Computed values

Crystal & Case & Theory & Remark & ⁷⁵As isotropic hyperfine coupling constant a$_{iso}$ [MHz] & Axial hyperfine interaction parameter b for ⁷⁵As (where A∥ = a + 2b) [MHz] \\
\hline
ZB gallium arsenide & As$_{i}$, charge 0, spin 1/2, about Cs symmetry, nucleus: As with 3 Ga at 2.35 to 2.73 Å and 1 As at 2.38 Å, part of the defect and with the most spin & DFT-HSE06 & the isotropic part lacks core polarization; in a test radical the isotropic part was over 25% off the all-electron value & -38.5 & 143 \\